Computed values

- In3Ga3As2P4 (Cm): PBE (remark: doubtful: it includes the strain energy of another functional's geometry) formation energy -0.28 eV/atom
- ordered Mg0.25Zn0.75O (Cm): MACE-MPA-0+D3(BJ) (machine-learned potential) formation energy -1.89 eV/atom
- Li8H6O6BrCl (Pm): SevenNet-0 (machine-learned potential) formation energy -1.64 eV/atom
- K2AgP (Cmcm): PET-MAD-S 1.6+D3(BJ) (machine-learned potential) formation energy -0.46 eV/atom
- In3GaSc2N6 (Cm): AM05 formation energy -0.73 eV/atom
- CoCrSi2 (P21): PBE formation energy -0.41 eV/atom
- InGaAl2O6 (Cm): LDA (remark: doubtful: it includes the strain energy of another functional's geometry) formation energy -2.61 eV/atom
- MoSSe (P-3m1), 2D sheet, layer number N = 1: PET-MAD-S 1.6+D3(BJ) (machine-learned potential) formation energy -0.82 eV/atom